DFT results

As2Te2TiZr(100) slab [Imm2, orthorhombic], 3.6 Å thick layer by HSE06 => calculated bandgap energy 0.42 eV
Al7Ga5(100) slab [C2/m, monoclinic], 6.6 Å thick layer by r²SCAN+D4+SOC (remark: doubtful: it includes the strain energy of another functional's geometry) => E_surf 0.85 J/m²
SSe3Sr4(010) slab [P2/c, monoclinic], 8.7 Å thick layer by HSE06 => calculated min. direct gap 2.782 eV
AlGa4N2P3 [R3m, rhombohedral] by PBEsol => elastic stiffness coefficient c33 229.8 GPa, elastic stiffness coefficient c44 49.85 GPa, Voigt-Reuss-Hill Poisson ratio ν_VRH 0.285, empirical Vickers hardness estimate 7.820 GPa, polycrystalline longitudinal elastic wave velocity v_l 6.320 km s⁻¹, transverse sound velocity v_t of the polycrystalline aggregate 3.467 km s⁻¹